Computed values

## bcc-W Σ17(530)[001] STGB (solute: C), interstitial segregant, 1.14 atoms/nm² of boundary
PBEsol with spin–orbit coupling + Landauer transport results
remark: the same calculation in r2SCAN missed its lab check on pure metals' clean boundaries; may not be converged
solute-induced increase in specific grain boundary resistance: -0.15 fΩ m²
area-specific resistance: 1.47 fΩ m²
electron reflection coefficient R (mean): 53.5 %
Landauer–Büttiker conductance per unit area: 0.3635 ×10¹⁵ S/m²